First-principles data

At the optB88-vdW//PBE0-D3(BJ) level, the gas-phase reaction CH3CHNC(CH3)NC(CH2)CH3 → CH3CHNC(CH3)NH + CH2CCH2 (remark: not checked against measurements) shows a Δ_rH(298 K) of 132.8 kJ/mol.
According to r²SCAN+rVV10//PBE0-D3(BJ), the gas-phase reaction Al(CH3)2F → Al(CH3)2 + F (remark: not checked against measurements) has a Δ_rH(298 K) of 663.3 kJ/mol.
At the r²SCAN+rVV10//PBE0-D3(BJ) level, the gas-phase reaction SiBr(CH3)3 → Si(CH2)(CH3)2 + HBr (remark: not checked against measurements) shows a Δ_rH(298 K) of 326.5 kJ/mol.
According to CCSD(T)//PBE0-D3(BJ), the gas-phase reaction InBr3 + HF → InFBr2 + HBr (remark: not checked against measurements) has a ΔH_rxn at 298 K of 77.1 kJ/mol.
According to PBE0-D3(BJ), the gas-phase reaction Ru(EtCp)Me(CO)2 + NH3 → Ru(EtCp)(NH2)(CO)2 + CH4 (remark: not checked against measurements) has a ΔH_rxn at 298 K of 12.8 kJ/mol and a ΔrS(298 K, 1 bar) of -3 J/(mol K).
At the PW6B95-D3(BJ)//ωB97X-D3(BJ) level, the gas-phase ligand exchange Cu(iPr-amd) + BH3 → CuH + BH2N(C(CH3)(NCH(CH3)2))(CH(CH3)2) (iPr-amd: N,N'-diisopropylacetamidinate) (remark: not checked against measurements) shows a Δ_rH(298 K) of -103.5 kJ/mol.
According to RPBE//PBE0-D3(BJ), the gas-phase reaction Si(CH3)3(N(CH3)2) → SiH(CH3)3 + CH3NCH2 (remark: not checked against measurements) has a Δ_rH(298 K) of 96.0 kJ/mol.
According to r²SCAN-D4//PBE0-D3(BJ), the gas-phase reaction Cu(iPr-amd) → CuH + CH3CH(CH3)NC(CH3)NC(CH3)CH3 (iPr-amd: N,N'-diisopropylacetamidinate) (remark: not checked against measurements) has a Δ_rH(298 K) of 128.4 kJ/mol.
At the r²SCAN-D4//ωB97X-D3(BJ) level, the gas-phase reaction MoF6 + C6H5OH → Mo(OC6H5)F5 + HF (second reactant: a molecular model of a phenolic hydroxyl; surface modeled: an oxidised carbon mask, or a resist) (remark: not checked against measurements) shows a Δ_rH(298 K) of -22.0 kJ/mol.
According to CCSD(T)//PBE0-D3(BJ), the gas-phase reaction SiMe3(OEt) + HF → SiMe3F + EtOH (remark: not checked against measurements) has a ΔH_rxn at 298 K of -42.1 kJ/mol.
At the r²SCAN-D4//PBE0-D3(BJ) level, the gas-phase reaction Cu(acac)2 + H2O → Cu(OH)(acac) + Hacac (acac: acetylacetonato) (remark: not checked against measurements) shows a ΔH_rxn at 298 K of 99.6 kJ/mol.
According to PBE0-D3(BJ), the gas-phase reaction Al(CH3CH(CH2)CH3)2F → Al(CH3CH(CH2)CH3)2 + F (remark: not checked against measurements) has a Δ_rH(298 K) of 642.6 kJ/mol and an entropy change of the reaction at 298 K and 1 bar of 143 J/(mol K).
At the CCSD(T)//PBE0-D3(BJ) level, the gas-phase reaction Zn(OiPr)2 + NH3 → Zn(NH2)(OiPr) + iPrOH (remark: not checked against measurements) shows a ΔH_rxn at 298 K of 22.5 kJ/mol.
At the RPBE//PBE0-D3(BJ) level, the gas-phase reaction RuOF → RuO + F (remark: not checked against measurements; a ground state's spin is unsure; spin-orbit coupling is treated only roughly) shows a Δ_rH(298 K) of 459.6 kJ/mol.
According to r²SCAN+rVV10//PBE0-D3(BJ), the gas-phase reaction cyclo[CH(SiH3)CHCHCHCH] → cyclo[C(SiH3)CHCHCHCH] + H (remark: not checked against measurements) has a Δ_rH(298 K) of 334.8 kJ/mol.
At the r²SCAN-D4//PBE0-D3(BJ) level, the gas-phase reaction GeH3(SiMe3) → GeH2 + SiHMe3 (remark: not checked against measurements) shows a ΔH_rxn at 298 K of 181.1 kJ/mol.
According to r²SCAN-D4//ωB97X-D3(BJ), the vapor-phase ligand metathesis of Rh(CH2CHCH2)(CO)2 with Si2H6 giving RhH(CO)2 and CH2CHCH2SiH2SiH3 (remark: not checked against measurements) has a Δ_rH(298 K) of 129.4 kJ/mol.
According to rev-vdW-DF2//PBE0-D3(BJ), the gas-phase reaction CH3NCHC(CH2)OH → CH2C(OH)CHN + CH3 has a Δ_rH(298 K) of 339.1 kJ/mol.
At the RPBE//PBE0-D3(BJ) level, the gas-phase reaction SiH(CH3)3 → Si(CH3)3 + H (remark: not checked against measurements) shows a Δ_rH(298 K) of 360.3 kJ/mol.
At the PBE0-D3(BJ) level, the gas-phase reaction Si(iPr)(NMe2)3 → SiH(NMe2)3 + propene (remark: not checked against measurements) shows a ΔH_rxn at 298 K of 121.8 kJ/mol and a ΔrS(298 K, 1 bar) of 189 J/(mol K).
According to rev-vdW-DF2//PBE0-D3(BJ), the gas-phase reaction Al(CH3CH(CH2)CH3)Br2 → Al(CH3)Br2 + CH3CHCH2 (remark: not checked against measurements) has a Δ_rH(298 K) of 75.8 kJ/mol.
According to ωB97M(2)//PBE0-D3(BJ), the gas-phase reaction BiH2(SiMe3) → BiH + SiHMe3 (remark: not checked against measurements; spin-orbit coupling is treated only roughly) has a ΔH_rxn at 298 K of 41.2 kJ/mol.
At the PBE0-D3(BJ) level, the gas-phase reaction BH2OC(CF3)(CHC(CF3)(O)) → BOC(CF3)(CHC(CF3)(O)) + H2 (remark: not checked against measurements) shows a Δ_rH(298 K) of 201.7 kJ/mol and an entropy change of the reaction at 298 K and 1 bar of 123 J/(mol K).
According to r²SCAN-D4//PBE0-D3(BJ), the gas-phase reaction WBr6 + NH3 → WBr5(NH2) + HBr (remark: not checked against measurements) has a ΔH_rxn at 298 K of 11.8 kJ/mol.